At the LDA level, a free-standing 2D crystal of Al₄Ga₂Se₃S₃ (remark: doubtful: it includes the strain energy of another functional's geometry) shows an energy of mixing from Ga2SeS and Al2SeS as such sheets of -0.258 meV/atom.
According to HSEsol, a free-standing 2D crystal of Al₅GaSe₃S₃ (remark: doubtful: it includes the strain energy of another functional's geometry) has an energy of mixing from Ga2SeS and Al2SeS as such sheets of 3.935 meV/atom.